Simulation summary

* Hf0.5Zr0.5O2:(La,P) in the polar Pca2₁ phase, on 6.25% and 6.25% of cation sites respectively, 0 GPa, Hf14Zr14La2P2O64 quasirandom supercell, single configuration: r²SCAN+rVV10 (remark: not checked against measurements; the polar phase is strongly distorted; a more distorted form of the stress-free polar phase is lower) average high-frequency dielectric constant ε∞ 4.72
* yttrium and niobium co-doped tetragonal-phase HfO2 (P42/nmc), at 3.12% and 3.12% of cation sites, respectively, 0 GPa, Hf30YNbO64 quasirandom supercell, single configuration: r²SCAN+rVV10 (remark: not checked against measurements) average high-frequency dielectric constant ε∞ 4.79
* tetragonal Hf0.5Zr0.5O2 in P42/nmc with Al at 12.5% and Ce at 6.25% of the cation sites and O vacancies at 3.12% of the O sites for charge neutrality, 0 GPa, Hf13Zr13Al4Ce2O62 quasirandom supercell, single configuration: r2SCAN (remark: not checked against measurements; the tetragonal cell is distorted, and is tetragonal only on average) average high-frequency dielectric constant ε∞ 4.76
* tetragonal HfO2 in P42/nmc with Y at 12.5% and Ce at 6.25% of the cation sites and O vacancies at 3.12% of the O sites for charge neutrality, 0 GPa, Hf26Y4Ce2O62 quasirandom supercell, single configuration: LDA (remark: not checked against measurements; the tetragonal cell is distorted, and is tetragonal only on average) average high-frequency dielectric constant ε∞ 5.25